Calculated properties

- cubic LiRuGa₂ (Fm3̄m): RPBE (remark: not checked against measurements) λ_ep 0.705, electron–phonon transport coupling parameter 0.739, Allen-Dynes logarithmic average phonon frequency 10.4 meV
- homogeneous gas-phase protolytic reaction between HfCl₄ and HI producing HfCl₃I and HCl: PW6B95-D3(BJ)//ωB97X-D3(BJ) (remark: the same calculation in ωB97M-V missed its lab check on transition metals' reaction enthalpies) Δ_rH(298 K) 14.3 kJ mol⁻¹
- amorphous In-Ga-Zn oxide (In:Ga:Zn = 1:2:1), Ga atom (bonded to 4 O at 1.82 to 1.91 Å) (the higher in coupling of 2 such), defect-free, quenched sample 1: HSE06 on r²SCAN geometries (remark: such values missed their lab check; a learned potential made the glass) NQCC C_Q for Ga-71 22.1 MHz
- Rh (Fm-3m), Al on Rh's site next to a vacancy of Rh, in the lowest form on its migration path: DFT (PBEsol) (remark: a rival form or path lies close; this method missed its lab check) relaxation volume -4.5 Å^3
- bare Ru(0001), reaction Hf(MeCp)2Me(OMe) → Hf(MeCp)2(OMe)* + Me* (Hf(MeCp)2Me(OMe) = methoxo(methyl)bis(methylcyclopentadienyl)hafnium) at a full inhibitor layer of acetic acid (bound by AcOH → C2H3O2* + ½ H2; 7.6 per nm²), less one molecule per cell,, 1.57 nm² cell: optB88-vdW//r²SCAN+rVV10 (remark: not checked against measurements; a surface atom is drawn up, over an unknown barrier; from a constrained structure, not a true saddle; the inhibitors move aside, over an unknown barrier) apparent barrier (transition state vs. separated reactants) 3.53 eV, E_TS − E_IS, with the adsorbed state as initial state (IS) 4.35 eV, shift of the transition-state energy by the inhibitor, inhibited less uninhibited surface, each at its best site 4.84 eV
- Σ3 [11̄0] (774)/(558) asymmetrical tilt grain boundary in bcc molybdenum: DFT (r2SCAN) (remark: this method missed its lab check) GB energy 2.007 J m-2, V_exc per unit area 0.27 angstrom
- P21/c Hf₀.₅Zr₀.₅O₂ with 12.5% of the cations replaced by Te, stress-free, one quasi-random Hf14Zr14Te4O64 cell: HSE06 on r²SCAN+rVV10 geometries (remark: not checked against measurements) energy relative to the polar o-phase (Pca2_1) -70.1 meV per formula unit
- sapphire (Al₂O₃), As replacing O: hybrid DFT (HSE06) nearest-neighbor As-Al distance (charge state 0) 2.14 angstrom, Δr(As) from the lattice site, q = 0 0.21 angstrom, nearest-neighbor As-Al distance (charge state -1) 2.12 angstrom, Δr(As) from the lattice site, q = -1 0.16 angstrom